Simulation summary

We ran r²SCAN+rVV10 on the etch step (*Ge)2(*GeH)SiH + H2O(g) → (*Ge)2SiH(OH) + *GeH2 (H2O breaking the Si-Ge dimer bond) on Si0.5Ge0.5(100)-(2×1) slab with every dimer atom bonded to a single H (initial bond lengths at one Si site: Si–H 1.49 Å, Si–Ge 2.38, 2.39, 2.44 Å, cell area 1.22 nm²) (remark: one random arrangement of the alloy) and found that its interatomic Si-O distance in the activated complex (bond made by the reaction) is 1.93 Å, its interatomic Ge-H distance in the activated complex (bond made by the reaction) is 2.33 Å, its interatomic O-H distance in the activated complex (bond cleaved by the reaction) is 1.00 Å, its interatomic Si-Ge distance in the activated complex (bond cleaved by the reaction) is 3.05 Å and its lower limit of the imaginary vibrational frequency at the transition state is 195 cm-1. We ran r²SCAN+rVV10 on the etch step (*O)2Si(OH)2 + H2O(g) → (*O)Si(OH)3 + *OH (H2O breaking the Si-O back bond) on OH-covered SiO2 (0001) surface (α-quartz model) with 9.7 silanediol-type hydroxyls per nm², counted as OH (1.44 nm^2 surface supercell) and found that its interatomic Si-O distance in the activated complex (bond made by the reaction) is 1.74 Å, its interatomic O-H distance in the activated complex (bond made by the reaction) is 1.42 Å, its interatomic O-H distance in the activated complex (bond cleaved by the reaction) is 1.07 Å, its interatomic Si-O distance in the activated complex (bond cleaved by the reaction) is 2.17 Å and its lower limit of the imaginary vibrational frequency at the transition state is 481 cm-1. We ran r²SCAN+rVV10 on the reaction SiMe2(NMe2)2 → SiMe2(NMe2)* + NMe2* (dissociative adsorption) on clean α-Al2O3(0001) surface (periodic surface cell, 1.37 nm²) and found that its R(Si-O) in the transition-state geometry, new bond is 2.21 Å, its R(N-Al) in the transition-state geometry, new bond is 1.91 Å, its R(Si-N) in the transition-state geometry, bond broken is 1.95 Å and its lower limit of the transition-state imaginary frequency is 163 cm-1. When the etch step (*Si)2(*SiH)Si(OH) + H2O(g) + H2O(g) → (*Si)(*SiH)Si(OH)2 + *SiH + H2O(g) (H2O breaking the Si-Si back bond, with a second H2O as the proton's relay) on OH,H-co-terminated Si(100)-(2×1), one OH and one H per dimer, with same-side placement of every OH in the row (1.18 nm^2 surface supercell) is calculated with r²SCAN+rVV10, the interatomic Si-O distance in the activated complex (bond made by the reaction) is 1.69 Å, the interatomic O-H distance in the activated complex (bond made by the reaction) is 1.00 Å, the interatomic Si-H distance in the activated complex (bond made by the reaction) is 1.80 Å, the O–H distance at the saddle point, shorter of two bonds broken by the reaction is 1.22 Å, the O-H distance at the transition state, a bond that the reaction breaks, longer of two is 1.58 Å and the Si···Si separation in the transition state, a bond that is broken is 3.45 Å. When the etch step (*N)2SiF2 + H2O(g) → (*N)SiF2(OH) + *NH (H2O breaking the Si-N back bond; once the site has reacted with 1 HF) on amorphous Si3N4 with 4.3 F and 4.3 NH per nm² (bonded neighbors of one Si in the initial state: F (1.58 Å), F (1.58 Å), N (1.73 Å), N (1.74 Å), lateral cell area 1.16 nm²) is calculated with r²SCAN+rVV10 (remark: one patch of a glass that a learned potential made; one site of one small amorphous model; the surface is metastable, as it has a lower form), the interatomic Si-O distance in the activated complex (bond made by the reaction) is 1.88 Å, the interatomic N-H distance in the activated complex (bond made by the reaction) is 1.26 Å, the interatomic O-H distance in the activated complex (bond cleaved by the reaction) is 1.25 Å, the interatomic Si-N distance in the activated complex (bond cleaved by the reaction) is 1.91 Å and the lower limit of the imaginary vibrational frequency at the transition state is 1085 cm-1.